Q: What does GGA-PBE give for Ga incorporated on the Si sublattice (Ga_Si) (next to 1 Ge and 3 Si) in Si2CGe (P3m1, no. 156) (dopant: Ga, 12.5%)?
A: The density of states within about 0.4 eV of the Fermi level is 0.170 states/eV per atom.

Task: estimate the GGA-PBEsol result for Ni incorporated on the Ir sublattice (Ni_Ir) in cubic Laves phase SrIr2 (1/16 substitution).
Answer: density of states within about 0.4 eV of the Fermi level 0.971 states/eV per atom